DFT results

r²SCAN gives Ti6CN5 (space group P2/m) a density of states N(E) averaged over approximately EF ± 0.4 eV of 0.381 states/eV per atom.
GGA-PBEsol gives a neutral oxygen-site vacancy (site 3 of 6) in Zr3HfO8 (space group Amm2) (periodic cell with 24 atoms) a largest displacement of a host atom of 0.083 angstrom.
SevenNet-0 (machine-learned potential) gives a (111) slab of CrAu3 (space group Pm-3m) (slab thickness = 7.0 Å) a specific surface energy of 0.7 J m⁻².
optB88-vdW gives a neutral silicon-site vacancy (site 2 of 5) in Sn3Ge4Si5 (space group P3m1) (periodic cell with 36 atoms) a theoretical HOMO-LUMO gap of 0.000 eV.
r²SCAN predicts that GeSc2SeTe3 (space group Imm2) has a theoretical energy gap of 0.2 eV.
MEAM (force field) predicts that Al2Co (space group P-3m1) (remark: doubtful: it relaxed to a cell whose proportions differ from the given one's by over 8%) has a volume per atom of 14 Å³/atom.
GGA-PBEsol predicts that VFe2Co (space group P4/mmm) (remark: doubtful) has a ΔEf of -0.1 eV per atom.
PBE+D3 predicts that a (11-20) slab of Si2GeSn (space group R3m) (d_slab = 10.3 Å, hydrogen termination) has an IP of 4.5 eV.